Simulation summary

[harmonic transition-state theory on rev-vdW-DF2] reaction Ir(MeCp)(chd)* → Ir(cyclo[CH2CHCHCHCHCH])(MeCp)* + H* on Ir(211), chd: 1,3-cyclohexadiene (remark: this method missed its lab check on barriers; an adsorbate's ring lies on the surface, and has nearly left its metal; DFT didn't follow the whole path): log10 of the forward rate constant in s⁻¹ (200 °C) = 2.5, log10 of the forward rate constant in s⁻¹ (300 °C) = 4.3, log10 of the forward rate constant in s⁻¹ (400 °C) = 5.5
[harmonic transition-state theory on optB88-vdW//rev-vdW-DF2] surface reaction MoOF4_ads → MoF4_ads + O_ads on Mo(110) with 7.1 × 10¹⁴ cm⁻² of preadsorbed CH3, 1.12 nm² cell (remark: the same calculation in rev-vdW-DF2 missed its lab check on clean surfaces' barriers; the layer rearranges into a higher form than its reference, and a lower one may exist; may be too fast, as any rise to the separated fragments isn't counted): log10 of the forward rate constant in s⁻¹ (200 °C) = 9.1, log10 of the forward rate constant in s⁻¹ (300 °C) = 9.7, log10 of the forward rate constant in s⁻¹ (400 °C) = 10.1
[harmonic transition-state theory on r2SCAN+rVV10//rev-vdW-DF2] reaction Ru(Me-amd)* → Ru* + Me-amd* on Al/Ru-terminated RuAl(110), Me-amd: N,N'-dimethylacetamidinate (remark: the same calculation in rev-vdW-DF2 missed its lab check on barriers; the slab's lower magnetic state isn't used): log10 of the forward rate constant in s⁻¹ (200 °C) = 3.5, log10 of the forward rate constant in s⁻¹ (300 °C) = 4.8, log10 of the forward rate constant in s⁻¹ (400 °C) = 5.8, log10 of the backward rate constant in s⁻¹ (300 °C, per site at unit coverages) = 8.0
[harmonic transition-state theory on optB88-vdW//rev-vdW-DF2] BHN(C(CH3)(NCH3))(CH3)* → BN(C(CH3)(NCH3))(CH3)* + H* on the Ru(10-11) surface (remark: the same calculation in rev-vdW-DF2 missed its lab check on barriers): log10 of the forward rate constant in s⁻¹ (200 °C) = 12.4, log10 of the forward rate constant in s⁻¹ (300 °C) = 12.5, log10 of the forward rate constant in s⁻¹ (400 °C) = 12.6, log10 of the backward rate constant in s⁻¹ (300 °C, per site at unit coverages) = 6.5
[harmonic transition-state theory on rev-vdW-DF2] dissociation of BH2N(C(CH3)(NCH3))(CH3)* into Me-amd* and BH2* on Rh(111), Me-amd: N,N'-dimethylacetamidinate (remark: this method missed its lab check on barriers; a lower, chelated state may have been missed): log10 of the forward rate constant in s⁻¹ (200 °C) = 5.1, log10 of the forward rate constant in s⁻¹ (300 °C) = 6.6, log10 of the forward rate constant in s⁻¹ (400 °C) = 7.6
[harmonic transition-state theory on RPBE//rev-vdW-DF2] CH2(ads) → CH(ads) + H(ads) on TaSi2(10-12) (Si termination, Si precoverage 15.7 nm⁻²), 1.53 nm² cell (remark: the layer has a lower arrangement that the search missed; the barrier may be too high, as the path starts above the reactants' lowest state; the surface itself rearranges; the layer is metastable; only an estimate, as no saddle converged): log10 of the forward rate constant in s⁻¹ (200 °C) = -5.3, log10 of the forward rate constant in s⁻¹ (300 °C) = -2.1, log10 of the forward rate constant in s⁻¹ (400 °C) = 0.2